DFT results

crystal & space group & system & method & result \\
\hline
trigonal In4 S1 Se3 & P3m1, #156 & -1% biaxial strain in the (0001) plane & HSE & calculated band-gap energy 1.37 eV \\
cubic Al4 Fe1 Hg1 Se8 & F$\bar{4}$3m, #216 & - & PET-OMat-S+D3(BJ) (machine-learned potential) & mean atomic volume 21.8 Å³/atom \\